Formula	Space group	System	Theory	Remark	Result
WTa₃	-	film with its surfaces parallel to the (110) planes, ≈9 Å thick, W → Re substitution at the outermost W sites	HISS	-	D(E) averaged from about 0.2 eV below to about 0.2 eV above EF 0.800 states/eV per atom
Al₂Ga₃InSb₆	C2	-	r2SCAN meta-GGA	-	lattice parameter along the a axis 6.217 Å; lattice parameter b 18.67 Å; unit-cell parameter c 6.211 Å
LuYGe₂O₇	C2	V_Ge⁰, 33-atom supercell	r2SCAN meta-GGA	-	net spin magnetic moment per cell 3.999 Bohr magnetons; maximum local spin moment 0.900 Bohr magnetons
AlGaInSb₃	Amm2	Zn_Al, substitution level 1/4	HSE12	-	D(E) averaged from about 0.4 eV below to about 0.4 eV above EF 0.256 states/eV per atom
tetragonal SrHfO3	I4/mcm	Ta substituting for Sr, 1 in 8	SCAN+rVV10	doubtful: it includes the strain energy of another functional's geometry	substitution energy E_sub 7.9 eV
Bi₂PdSrO₆	R3	Cu_Pd, substitution level 1/4	r2SCAN+D3(BJ)-ATM	-	net spin magnetic moment per cell 3 Bohr magnetons; maximum local spin moment 0.987 Bohr magnetons
Zn₄Cd₂S₃Se₃	P3m1	Sb_S (site 1 of 3), substitution level 1/12	r2SCAN+rVV10	-	substitution energy E_sub 2.8 eV
FeBe₁₂	I4/mmm	Fe_Be⁰ (12-fold site), in the beryllium-rich limit, using a cell of 52 atoms	r2SCAN meta-GGA	-	formation enthalpy 0.1 eV